Within PBEsol, cubic niobium carbide (110) (7.9 Å slab) is found to have a ⟨d_NN⟩ of 2.146 Å, a slab thickness between the outermost nuclei of 6.289 Å and a minimum nearest-neighbour distance of 2.077 Å. Within PBEsol, a neutral fluorine vacancy defect in rutile magnesium fluoride (-2.4% biaxial (001) strain, 24-atom supercell, Mg-rich conditions) is found to have an energy of formation of 1.49 eV. Within LDA, a neutral hafnium vacancy defect in SmSI-type hafnium nitride chloride (biaxially strained by +1.6% in the (0001) plane (ordered-cell indices), supercell of 24 atoms) is found to have a net spin magnetization integrated over the cell of 2 μ_B and a largest local spin magnetic moment μ_spin of 0.388 μ_B. Within PBE0, galena (lead sulfide) is found to have a calculated maximum gap around the Fermi energy of 1.631 eV and a calculated energy of the lowest unoccupied state relative to the highest occupied state of 1.631 eV. Experiment gives it a band gap of 0.41 eV (cubic, 298 K). Within PBEsol, layered perovskite Sr2VO4 (001) (6.3 Å slab) is found to have an average DOS within approximately ±0.2 eV of the Fermi level of 0.393 states/eV per atom, a spin polarization P close to the Fermi level of 83.96 % and a largest local spin magnetic moment μ_spin of 0.541 μ_B. Within PBE, the (110) surface of NaFeF3 (sodium iron trifluoride) (Cmcm, No. 63) (9.0 Å slab) (remark: doubtful: differences from other cells or methods may come from unequal k-meshes, smearings or other settings) is found to have a largest local spin magnetic moment μ_spin of 3.408 μ_B. Within MS2, a neutral Si-on-Nb antisite in NbSi2C3 (P3m1) (24-atom cell, from the pure elements) (remark: doubtful: it includes the strain energy of another functional's geometry) is found to have an energy of formation of -0.63 eV. The (11-20) surface of PbMgSSe (R3m) (4.0 Å film) was studied in HSE06@PBE, where its CBM depth below vacuum equals 2.54 eV. Within PBEsol, Hf substituting for Zr in Zr2CS MAX phase (P63/mmc) (25% Hf) is found to have an average DOS within approximately ±0.4 eV of the Fermi level of 0.220 states/eV per atom. Bi2Sb2S3Te3 (Cm, No. 8) was studied in r2SCAN (remark: doubtful: the gap is so narrow that the bands may be inverted), where its hole effective mass m_h* harmonically averaged over directions equals 0.158 mₑ. LaNiZnSi (Cmmm, No. 65) was studied in PBE, where its softest optical mode frequency at q = 0 (negative if unstable) equals 59.26 cm-1. Within r2SCAN, the (010) surface of sinoite (disilicon dinitride oxide) (8.3 Å slab) is found to have a CBM depth below vacuum of 3.20 eV. Within r2SCAN, a neutral Sb vacancy in GdSb (Fm-3m) (32-atom cell) (remark: doubtful) is found to have an average DOS within approximately ±0.4 eV of the Fermi level of 0.216 states/eV per atom, a spin polarization P close to the Fermi level of 25.61 % and a net spin magnetization integrated over the cell of 114.3 μ_B. Within PBEsol, a neutral antimony vacancy defect in BaHfSbBi (R3m, No. 160) (28-atom simulation cell) is found to have an average DOS within approximately ±0.4 eV of the Fermi level of 0.398 states/eV per atom. A 2D sheet of Ge2SeTe (P21/m, No. 11) (2 layers thick) was studied in rev-vdW-DF2 (remark: doubtful: the cells may differ in a second way, such as a distortion that only some of them made, so their differences needn't come from the stated change), where its IP equals 4.45 eV. Within vdW-DF2, CdMnTe2 (11-20) (R3m, No. 160) (6.9 Å slab) (remark: not the ground state) is found to have a CBM depth below vacuum of 4.57 eV. Within PBEsol, a neutral titanium vacancy in Ti (titanium) (Fm-3m, No. 225) (27-atom simulation cell) is found to have an average DOS within approximately ±0.4 eV of the Fermi level of 1.584 states/eV per atom. Ni2Cu3 (C2/m, No. 12) was studied in PET-OMat-S (machine-learned potential), where its compression modulus equals 170 GPa. Ga2AsSb (11-20) (P3m1, No. 156) (6.3 Å slab) was studied in PBE, where its surface energy σ equals 0.41 J/m². A neutral nitrogen vacancy defect (site 1 of 4) in SnGeSiN4 (Cc, No. 9) (28-atom simulation cell) was studied in PBEsol, where its net spin magnetization integrated over the cell equals 0.999 μ_B and its largest local spin magnetic moment μ_spin equals 0.147 μ_B. Oxygen at the nitrogen position (site 2 of 2) in MoN (molybdenum mononitride) (P31c, No. 159) (1 out of 16) was studied in PBE, where its average DOS within approximately ±0.4 eV of the Fermi level equals 0.370 states/eV per atom. Within PBE, NiAs-type NiTe (P63/mmc) (remark: doubtful: it includes the strain energy of another functional's geometry) is found to have a formation energy of -0.17 eV per atom. Experimentally, it has a formation enthalpy of -38 kJ/mol, or -0.197 eV/atom (298 K). VAuZn2 (110) (P4/mmm, No. 123) (7.7 Å slab) was studied in PBE, where its workfunction equals 4.44 eV. Within PBE, Sr2HfRuO6 (I4/m, No. 87) is found to have a formation energy of -2.61 eV per atom.